DFT results

## Cd2Hg6SeSTe6 (R3m)
Stillinger-Weber (force field) results
second-order elastic constant C44: 15.76 GPa
Γ-point frequency of the computational cell's topmost phonon branch: 321.7 cm⁻¹
E_mix (ref. CdHg3SeTe3 and CdHg3STe3, both R3m): 0.726 meV/atom
Poisson's ratio (Voigt–Reuss–Hill average): 0.333
longitudinal sound speed in the polycrystalline material: 3.024 km/s
aggregate shear-wave velocity VS: 1.512 km/s

## trigonal PtZnSn2 (P-3m1)
PET-OMAD-S (machine-learned potential) results
second-order elastic constant C44: 29.60 GPa
Poisson's ratio (Voigt–Reuss–Hill average): 0.371
longitudinal sound speed in the polycrystalline material: 3.320 km/s
aggregate shear-wave velocity VS: 1.505 km/s
Debye characteristic temperature from elastic data: 183.8 K

## trigonal ScInN2 (P3m1)
DFT-PBE results
second-order elastic constant C44: 47.39 GPa
Poisson's ratio (Voigt–Reuss–Hill average): 0.335
longitudinal sound speed in the polycrystalline material: 6.162 km/s
aggregate shear-wave velocity VS: 3.070 km/s
Debye characteristic temperature from elastic data: 413.6 K

## Ta4NbVC2N4 (P3m1)
MACE-MPA-0 (machine-learned potential) results
second-order elastic constant C44: 59.06 GPa
Γ-point frequency of the computational cell's topmost phonon branch: 491.9 cm⁻¹

## tetragonal In4AlP2As3 (I-4m2)
PET-MAD-S 1.6 (machine-learned potential) results
second-order elastic constant C44: 39.60 GPa

## gray As (R-3m)
DFT (LDA) results
second-order elastic constant C44: 57.16 GPa
measured: C44 = 22.5 GPa (trigonal, single crystal, 298 K)

## ferroelectric LiTaO3 (R3c)
DFT-PBEsol results
second-order elastic constant C44: 90.93 GPa
Poisson's ratio (Voigt–Reuss–Hill average): 0.229
longitudinal sound speed in the polycrystalline material: 5.810 km/s
aggregate shear-wave velocity VS: 3.444 km/s
Debye characteristic temperature from elastic data: 518.4 K
measured: C44 = 94 GPa (trigonal, single crystal, constant electric field), Poisson's ratio = 0.207 (trigonal, 298 K, Hill average of single-crystal elastic constants), longitudinal speed of sound = 6.19 km/s, transverse speed of sound = 3.6 km/s, Debye temperature = 452 K (diffraction, tantalum-rich crystal, X-ray Debye-Waller factor)

## trigonal ZnI2O6 (P3)
SevenNet-l3i5+D3(BJ) (machine-learned potential) results
second-order elastic constant C44: 22.46 GPa
Poisson's ratio (Voigt–Reuss–Hill average): 0.281